Computed values

With r²SCAN, we obtain for Ti4Al3 [P6/mmm] a lowest optical-branch frequency at the BZ center (negative for an imaginary mode) of 168.3 cm⁻¹.

With PBEsol, we obtain for V₄CP₂N [P3̄m1, trigonal] a volume of 10.7 Å³ per atom.

Calculations on Y₂Zn₃Al [Cm, monoclinic] with LDA (remark: doubtful: it includes the strain energy of another functional's geometry) yield a ΔE_f of -0.45 eV/atom.

With PBEsol, we obtain for K₃RbPd₂O₄ [Cm, monoclinic] a bulk modulus K of 60 GPa.

When unstrained ZnSiP2 (chalcopyrite, I-42d) is measured, the band gap is 2.17 eV. Calculations on chalcopyrite ZnSiP₂ (uniaxial strain ε = -0.8% along [100]) with HSE06 yield a calculated band gap of 2.06 eV.

With r²SCAN, we obtain for YIrAl [P6̄2m, hexagonal] a calculated band gap of 0.00 eV.

With r²SCAN, we obtain for Cd₂Sn₂As₂BiSb [C2, monoclinic] (at 2 gigapascals) (remark: without LO-TO splitting) a highest phonon wavenumber at q = 0 (without LO–TO splitting) of 214 cm⁻¹.

With PBEsol, we obtain for YPd₆Al [P4/mmm, tetragonal] a DOS near E_F (about ±0.2 eV) of 0.720 states/eV per atom, a Voigt–Reuss–Hill shear modulus of 55.35 GPa, a polycrystalline Young's modulus (Hill) of 149.3 GPa, a stiffness matrix element C11 of 204.0 GPa, a stiffness matrix element C12 of 138.2 GPa and a stiffness matrix element C13 of 146.2 GPa.

With r²SCAN, we obtain for Cd₄BeTe₅ [Imm2, orthorhombic] a calculated direct gap E_g,dir of 1.442 eV.

Calculations on CaZrSiGeO₇ [P1, triclinic] with PBEsol yield a Debye temperature Θ_D from the average sound velocity of 537.0 K.

With r²SCAN, we obtain for FeTaO4 [F222] a volume of 12.3 Å³ per atom.

Calculations on HfTi₄S₁₀ [C2/m, monoclinic] ((001) plane strained biaxially by +0.8%) with GW (G0W0 from r2SCAN) yield a calculated direct gap E_g,dir of 1.141 eV.

Calculations on LaYGa₂Zn₂ [P3̄m1, trigonal] with PBEsol yield a bulk modulus K of 76 GPa.

With PBEsol, we obtain for SbGa3P4 [P3m1] a volume of 22.3 Å³ per atom.

Calculations on LiCu₂BiS₄ [I4̄2m, tetragonal] ((001) plane strained biaxially by +0.75%) with r²SCAN yield a volume of 21.0 Å³ per atom.

In the lab, unstrained BaO2 (I4/mmm) shows a static permittivity of 10.7 (298 K, at 2 MHz). Calculations on tetragonal BaO₂ (uniaxial strain ε = -0.75% along [001]) with PBEsol yield a static dielectric constant ε_0 of 16.0.